Simulation summary

A pair of substitutional Mo and S atoms on the Cu sublattice of copper (Cu) (Fm-3m, No. 225) (supercell of 108 sites, pair distance 2.38 Å, ideal sites 2.53 Å apart, 4 shared host neighbours) was studied in r²SCAN (remark: this method missed its lab check on indium's pairs in Cu and Ag; the interaction reaches far, so further shells and periodic images may matter), where its binding energy (positive if they attract) equals 0.311 eV.
Within PBEsol on rescaled r²SCAN geometries, the Cu-F pair (Cu on Al's site and F off-centre on a vacant Al site) in Al (Fm-3m) (108-site supercell, 4.51 Å apart, on lattice sites 4.88 Å apart, sharing 1 host neighbour, F beside 3 Al) (remark: the same calculation in r2SCAN missed its lab check on indium's pairs in Cu and Ag; takes r2SCAN's k-mesh correction, which is too large for this functional; may include binding to the vacancy beside F; may not be converged with the k-mesh) is found to have a binding energy (positive if they attract) of 0.076 eV.